[rev-vdW-DF2] bond-breaking step CH3CH2OH* → CH3CH2O* + hydrogen adatom on ruthenium (0001) with a preadsorbed CH2CHCH2 density of 2.9 nm⁻², lateral cell area: 1.02 nm²: length of the breaking O-H bond in the transition state = 1.42 Å, magnitude of the imaginary vibrational wavenumber at the saddle point, slab kept rigid = 899 cm-1, net atomic Bader charges summed over the adsorbate in the transition state = -0.40 e, ZPE(TS) − ZPE(reactant state) = -0.22 eV